Simulation summary

formula; space group; case; method; surface energy [J m-2]
tetragonal La2Pt3GaSi4; P-4m2; (103) face; r²SCAN; 1.4
anti-CdI2-type Ta2C; -; (0001) face; PBEsol; 3.1
monoclinic Ba2Rh2Sn; C2/c; (11-1) face; r²SCAN; 0.6
Pb5Ti5O14; P1; (012) surface; PBEsol; 0.8
monoclinic Fe6GaAl5; C2/m; (010) face; r²SCAN; 1.7
β-MoB2; R-3m; (10-14) surface; r²SCAN; 2.4
Heusler Ni2NbGa; Fm-3m; (211) surface, no spin; r²SCAN; 2.1
orthorhombic AgCdInS3; C222; (031) face; r²SCAN+rVV10; 0.6